{"compound": "InO₆Pb₂V", "space_group": "Pmm2", "method": "LDA", "remark": "doubtful", "effective mass of electrons [m_0]": 1.29}
{"compound": "AgI₂In", "system": "nanosheet, uniaxial ε = +1.6% along the shortest lattice translation", "method": "LAK", "remark": "doubtful: the k-points may have missed a band edge, or a crossing of bands", "effective mass of electrons [m_0]": 0.54}
{"compound": "GaTe", "system": "nanosheet", "method": "PBE", "effective mass of electrons [m_0]": 0.29}
{"compound": "ordered In₀.₂Ga₀.₄Al₀.₄Sb", "space_group": "Imm2", "method": "PBEsol", "remark": "doubtful: the gap is so narrow that the bands may be inverted", "effective mass of electrons [m_0]": 0.03}
{"compound": "Cl₈MnNa₆", "space_group": "Fm3̄m", "method": "PBEsol", "remark": "doubtful", "effective mass of electrons [m_0]": 6.79}
{"compound": "Mg₃O₅Sn₂", "space_group": "I4/mmm", "method": "PBEsol+U", "effective mass of electrons [m_0]": 0.27}
{"compound": "Sc3B5N8", "space_group": "C2", "system": "on the lattice of Al3B5N8", "method": "PBE", "effective mass of electrons [m_0]": 0.97}
{"compound": "ordered Sn₀.₅Si₄.₅C", "space_group": "P3", "system": "+2% isotropic strain within the (0001) plane", "method": "GLLB-SC", "effective mass of electrons [m_0]": 0.31}
{"compound": "ordered Mg₀.₃₇₅Zn₀.₆₂₅O", "space_group": "Pm", "method": "LAK", "effective mass of electrons [m_0]": 0.29}
{"compound": "wurtzite ClLi", "method": "r2SCAN", "effective mass of electrons [m_0]": 0.53}
{"compound": "CaO₆PbSn₂", "space_group": "P4mm", "system": "in the CaPbTi₂O₆ lattice", "method": "PBEsol", "effective mass of electrons [m_0]": 0.33}
{"compound": "AlInO₃", "space_group": "R32", "method": "optB88-vdW", "effective mass of electrons [m_0]": 0.25}
{"compound": "GeN₄Si₂", "space_group": "Pm", "system": "+1.6% uniaxial strain parallel to [001]", "method": "GFN1-xTB (tight binding)", "effective mass of electrons [m_0]": 0.93}
{"compound": "orthorhombic tridymite (O₂Si)", "space_group": "C222₁", "system": "+0.5% uniaxial strain parallel to [100]", "method": "r2SCAN", "effective mass of electrons [m_0]": 0.55, "observed": "O2Si (amorphous): electron mass = 0.5 m_e (film, tunnelling effective mass, thermally grown thin oxide, Fowler-Nordheim tunnelling)"}
{"compound": "Hf3ZrSe8", "space_group": "C2/m", "system": "-1% biaxial strain in the (100) plane", "method": "r2SCAN+D3(BJ)", "remark": "doubtful", "effective mass of electrons [m_0]": 0.44}
{"compound": "BaTiO3", "space_group": "Pm-3m", "system": "on the lattice of PbTiO3", "method": "RPBE", "effective mass of electrons [m_0]": 0.55, "observed": "BaTiO3 (P4mm): electron mass = 6.5 m_e (n-type)"}
{"compound": "MnS₃Sb", "space_group": "R3̄", "system": "-2.4% equibiaxial strain in (0001), other strain components zero", "method": "rVV10", "effective mass of electrons [m_0]": 0.81}
{"compound": "double perovskite Ba₂MoO₆Zn", "method": "PBEsol", "effective mass of electrons [m_0]": 1.41}
{"compound": "PbSSeSn", "system": "nanosheet, biaxial in-plane strain ε = +1.5%", "method": "LDA", "remark": "doubtful", "effective mass of electrons [m_0]": 0.18}
{"compound": "N₈Si₃Zr₃", "space_group": "P6̄", "method": "PBEsol", "effective mass of electrons [m_0]": 0.47}
{"compound": "GeO₈Ti₃", "space_group": "Pmmm", "method": "PW91", "effective mass of electrons [m_0]": 0.53}
{"compound": "Ga8P3As5", "space_group": "Amm2", "method": "PBEsol", "effective mass of electrons [m_0]": 0.06}
{"compound": "Br₄Cs₂Zn", "space_group": "Pnma", "method": "r2SCAN", "effective mass of electrons [m_0]": 0.38}
{"compound": "MgMnO₃", "space_group": "I4/mcm", "method": "PBEsol", "remark": "doubtful", "effective mass of electrons [m_0]": 0.37}
{"compound": "ordered W₀.₅Mo₀.₅O₃", "space_group": "P4cc", "system": "+0.75% uniaxial strain parallel to [001]", "method": "AM05", "remark": "doubtful", "effective mass of electrons [m_0]": 0.22}
{"compound": "HfO₈Si₂Sn", "space_group": "Immm", "method": "LAK", "effective mass of electrons [m_0]": 0.37}
{"compound": "Cu₂InO₄Sc", "space_group": "C2/m", "system": "uniaxial strain ∥ [001]: +1.5%, transverse dimensions constant", "method": "r2SCAN", "effective mass of electrons [m_0]": 0.54}
{"compound": "ordered Sc₀.₂₅Al₀.₇₅N", "space_group": "Pm", "method": "mBJ", "remark": "doubtful", "effective mass of electrons [m_0]": 0.42}
{"compound": "Zn4SSe2Te", "space_group": "Cm", "method": "r2SCAN", "effective mass of electrons [m_0]": 0.14}
{"compound": "Mg4GeSnO8", "space_group": "P2/m", "method": "LDA+U", "effective mass of electrons [m_0]": 0.31}
{"compound": "ordered CsTa₀.₅Nb₀.₅O₃", "space_group": "P4/mmm", "method": "PBEsol", "remark": "doubtful", "effective mass of electrons [m_0]": 0.40}
{"compound": "AgCl₆InRb₂ double perovskite", "method": "r2SCAN", "effective mass of electrons [m_0]": 0.30}